Computed values

* YNiIn2 (space group Cmcm): r2SCAN plasma energy (a) 4.4 eV, plasma energy (b) 3.5 eV, plasma energy (c) 3.1 eV
* Cu2InGaTe2Se2 (space group C2), conduction electrons: HSE06+SOC Seebeck coefficient at 600 K (doping 1e+18 per cm³) -296 μV/K, Seebeck coefficient at 600 K (doping 1e+19 per cm³) -130 μV/K, Seebeck coefficient at 600 K (doping 1e+20 per cm³) -73 μV/K
* MnCoGe (space group Pnma): r2SCAN mean on site force constant (Mn) 104 N/m, mean on site force constant (Co) 185 N/m, mean on site force constant (Ge) 213 N/m
* BaGd2PtO5 (space group P4/mbm), T = 300 K: r2SCAN frequency below which heat is carried (50%) 62 cm-1, frequency below which heat is carried (90%) 305 cm-1
* Ag2MnInS4 (space group I-4): r2SCAN mean phonon frequency (Ag) 74 cm-1, mean phonon frequency (Mn) 178 cm-1, mean phonon frequency (In) 116 cm-1, mean phonon frequency (S) 234 cm-1
* higher manganese silicide Mn4Si7: r²SCAN and PBEsol+U electronic permittivity 35.5, refractive index 5.96, birefringence 0.225, reflectance below the gap 0.508, electronic polarisability 28.2 Å³ per formula unit, highest polar longitudinal frequency 543 cm-1
* Sr2FeO3 (space group Immm), T = 600 K: r²SCAN+U lattice thermal conductivity 3.4 W/(m K), isotopically pure lattice thermal conductivity 3.4 W/(m K), lattice thermal conductivity in 100 nm grains 2.7 W/(m K), lattice thermal diffusivity 1.3 mm²/s, isochoric heat capacity 2.65 MJ/(m³ K), heat capacity weighted anharmonic linewidth percent of frequency 6.3
* BiO2 (space group Pmc21): r2SCAN elastic constant (C44) 7.8 GPa, elastic constant (C55) 25.1 GPa, elastic constant (C66) 19.6 GPa
* cotunnite HfO2 (space group Pnma), conduction electrons: r²SCAN+SOC Seebeck coefficient at 600 K (doping 1e+18 per cm³) -580 μV/K, Seebeck coefficient at 600 K (doping 1e+19 per cm³) -382 μV/K, Seebeck coefficient at 600 K (doping 1e+20 per cm³) -192 μV/K, Seebeck coefficient at 600 K (doping 1e+21 per cm³) -54 μV/K
* MgMnSiO4 (space group Pnma): r²SCAN+U and HSE06 static dielectric constant 8.1
* AgGaTe2 (space group P-4m2): r²SCAN+rVV10 (remark: may be too low, without LO-TO splitting) highest phonon frequency 233 cm-1
* Sm4Ge3S12 (space group R3c), at 300 K: r2SCAN lattice thermal conductivity 0.53 W/(m K), isotopically pure lattice thermal conductivity 0.53 W/(m K), lattice thermal conductivity in 100 nm grains 0.50 W/(m K), lattice thermal diffusivity 0.32 mm²/s, isochoric heat capacity 1.67 MJ/(m³ K), heat capacity weighted anharmonic linewidth percent of frequency 4.0